WMoCr₄ (#216)
functional: r²SCAN
plasma frequency: 3.47 eV
rms Fermi velocity ⟨v_F²⟩^(1/2): 2.18 ×10⁵ m/s
product of resistivity and mean free path: 10.0 ×10⁻¹⁶ Ω m²

YZnAl₂ (#63)
functional: r²SCAN
plasma frequency: 3.09 eV
rms Fermi velocity ⟨v_F²⟩^(1/2): 4.56 ×10⁵ m/s
product of resistivity and mean free path: 25.2 ×10⁻¹⁶ Ω m²
lowest Drude plasma frequency: 2.51 eV
largest principal value of ωp: 3.38 eV
ρλ along the most favorable axis: 21.3 ×10⁻¹⁶ Ω m²

Rb3Ag2HgCl9 (P-3m1)
functional: r²SCAN+rVV10
plasma frequency: 2.19 eV
rms Fermi velocity ⟨v_F²⟩^(1/2): 4.39 ×10⁵ m/s
product of resistivity and mean free path: 49.4 ×10⁻¹⁶ Ω m²
lowest Drude plasma frequency: 2.11 eV
largest principal value of ωp: 2.23 eV
ρλ along the most favorable axis: 48.9 ×10⁻¹⁶ Ω m²

Ta3VMo8 (Immm)
functional: r²SCAN
plasma frequency: 6.32 eV
rms Fermi velocity ⟨v_F²⟩^(1/2): 7.81 ×10⁵ m/s
product of resistivity and mean free path: 10.2 ×10⁻¹⁶ Ω m²
lowest Drude plasma frequency: 6.09 eV
largest principal value of ωp: 6.46 eV
ρλ along the most favorable axis: 9.86 ×10⁻¹⁶ Ω m²

Zn₅Ga₇ (#12)
functional: r²SCAN
plasma frequency: 8.99 eV
rms Fermi velocity ⟨v_F²⟩^(1/2): 12.7 ×10⁵ m/s
product of resistivity and mean free path: 8.26 ×10⁻¹⁶ Ω m²
lowest Drude plasma frequency: 7.87 eV
largest principal value of ωp: 9.62 eV
ρλ along the most favorable axis: 7.15 ×10⁻¹⁶ Ω m²

LaFeC (#69)
functional: r²SCAN+rVV10
plasma frequency: 1.89 eV
rms Fermi velocity ⟨v_F²⟩^(1/2): 2.63 ×10⁵ m/s
product of resistivity and mean free path: 40.5 ×10⁻¹⁶ Ω m²
lowest Drude plasma frequency: 1.29 eV
largest principal value of ωp: 2.38 eV
ρλ along the most favorable axis: 25.9 ×10⁻¹⁶ Ω m²

Ba₆P₂SBr₂ (#12)
functional: r²SCAN+rVV10
plasma frequency: 1.73 eV
rms Fermi velocity ⟨v_F²⟩^(1/2): 3.22 ×10⁵ m/s
product of resistivity and mean free path: 55.2 ×10⁻¹⁶ Ω m²
lowest Drude plasma frequency: 1.51 eV
largest principal value of ωp: 1.96 eV
ρλ along the most favorable axis: 42.9 ×10⁻¹⁶ Ω m²

Ni₄Ga₃Al (#146)
functional: r²SCAN
plasma frequency: 3.14 eV
rms Fermi velocity ⟨v_F²⟩^(1/2): 3.82 ×10⁵ m/s
product of resistivity and mean free path: 19.8 ×10⁻¹⁶ Ω m²
lowest Drude plasma frequency: 3.07 eV
largest principal value of ωp: 3.17 eV
ρλ along the most favorable axis: 19.4 ×10⁻¹⁶ Ω m²

CuMnAsO₆ (#163)
functional: r²SCAN+U
plasma frequency: 0.81 eV
rms Fermi velocity ⟨v_F²⟩^(1/2): 1.02 ×10⁵ m/s
product of resistivity and mean free path: 85.4 ×10⁻¹⁶ Ω m²
lowest Drude plasma frequency: 0.55 eV
largest principal value of ωp: 1.16 eV
ρλ along the most favorable axis: 44.1 ×10⁻¹⁶ Ω m²

Y₂VIr₄Si₃ (#115)
functional: r²SCAN
plasma frequency: 2.77 eV
rms Fermi velocity ⟨v_F²⟩^(1/2): 3.01 ×10⁵ m/s
product of resistivity and mean free path: 21.1 ×10⁻¹⁶ Ω m²
lowest Drude plasma frequency: 2.12 eV
largest principal value of ωp: 3.04 eV
ρλ along the most favorable axis: 18.0 ×10⁻¹⁶ Ω m²

NaLi₃U₂Se₆ (#12)
functional: r²SCAN
plasma frequency: 0.50 eV
rms Fermi velocity ⟨v_F²⟩^(1/2): 0.76 ×10⁵ m/s
product of resistivity and mean free path: 223 ×10⁻¹⁶ Ω m²
lowest Drude plasma frequency: 0.15 eV
largest principal value of ωp: 0.82 eV
ρλ along the most favorable axis: 102 ×10⁻¹⁶ Ω m²

Sr8Rh5 (Pm-3m)
functional: r²SCAN
plasma frequency: 3.27 eV
rms Fermi velocity ⟨v_F²⟩^(1/2): 3.65 ×10⁵ m/s
product of resistivity and mean free path: 19.3 ×10⁻¹⁶ Ω m²

NbVMoRu (#216)
functional: r²SCAN
plasma frequency: 3.45 eV
rms Fermi velocity ⟨v_F²⟩^(1/2): 4.31 ×10⁵ m/s
product of resistivity and mean free path: 19.8 ×10⁻¹⁶ Ω m²

TiNiRhGa (I-4m2)
functional: r²SCAN
plasma frequency: 1.96 eV
rms Fermi velocity ⟨v_F²⟩^(1/2): 3.01 ×10⁵ m/s
product of resistivity and mean free path: 41.5 ×10⁻¹⁶ Ω m²
lowest Drude plasma frequency: 1.56 eV
largest principal value of ωp: 2.57 eV
ρλ along the most favorable axis: 25.7 ×10⁻¹⁶ Ω m²

YNi₂Ga₅ (#71)
functional: r²SCAN
plasma frequency: 5.21 eV
rms Fermi velocity ⟨v_F²⟩^(1/2): 7.73 ×10⁵ m/s
product of resistivity and mean free path: 14.5 ×10⁻¹⁶ Ω m²
lowest Drude plasma frequency: 4.79 eV
largest principal value of ωp: 5.51 eV
ρλ along the most favorable axis: 13.0 ×10⁻¹⁶ Ω m²

ScNb2Rh9 (P4/mmm)
functional: r²SCAN
plasma frequency: 5.38 eV
rms Fermi velocity ⟨v_F²⟩^(1/2): 5.15 ×10⁵ m/s
product of resistivity and mean free path: 9.26 ×10⁻¹⁶ Ω m²
lowest Drude plasma frequency: 4.82 eV
largest principal value of ωp: 5.64 eV
ρλ along the most favorable axis: 8.37 ×10⁻¹⁶ Ω m²